Compound	Space group	Case	Functional	Remark	Result
hexagonal Cs6CuAgO2	P-6m2	-	MACE-MPA-0 (machine-learned potential)	-	shear modulus (Hill average) 2.75 GPa; Young's modulus (Hill average) 7.31 GPa; highest zone-centre vibration of the computed cell 264.2 cm⁻¹; energy of mixing from Cs3AgO and Cs3CuO in the P63/mmc structure 1.742 meV/atom; Poisson's ratio (Hill average) 0.331
Ge3Sn	P-3m1	Mn substituting for Sn, 1 in 8	PBEsol	doubtful: the moment doesn't fit the electron count, so bands are partly filled on this k-mesh	calculated gap between filled and empty levels 0.000 eV